DFT results

- Zr₃O [P6₃22, #182], (112̄2) slab: r²SCAN workfunction 3.2 eV
- TiCo₄Be₃ [P4/mmm, #123], (112) slab, no spin: r²SCAN workfunction 4.7 eV
- Nb2Al [P42/mnm], (301) surface: r²SCAN workfunction 3.7 eV
- PtTl [P6/mmm], (0001) surface: r²SCAN workfunction 3.8 eV
- Zr₂Ni₂In [P4/mbm, #127], (310) slab, no spin: r²SCAN workfunction 4.1 eV
- UPt₈ [I4/mmm, #139], (211) slab: r²SCAN+rVV10 workfunction 4.8 eV
- TaW₃ [Immm, #71], (114) slab: r²SCAN workfunction 4.4 eV
- MnCo₈ [I4/mmm, #139], (211) slab: r²SCAN workfunction 4.4 eV
- Ta₄GaB [P4/mcc, #124], (112) slab: r²SCAN workfunction 3.9 eV
- Zr5CuSb3 [P63/mcm], (10-10) surface: r²SCAN workfunction 4.1 eV
- LaNi₂GeSb [P4/nmm, #129], (102) slab, no spin: r²SCAN workfunction 4.0 eV
- Ta₃AlC₂ [P6₃/mmc, #194], (101̄2) slab: r²SCAN workfunction 3.8 eV